Formula, Case, Functional, Remark, Aluminum-27 nuclear quadrupole coupling eQV_zz/h [MHz], Voronoi spin population of the atom [electrons]
aluminium nitride, "Ni_Al, charge +1, spin 1, about C3v symmetry, nucleus: Al with 4 N at 1.89 Å, 5.03 Å from the atom with the most spin", DD-PBE0 on HSE06 geometries, may be spin-contaminated, 0.48, 0.002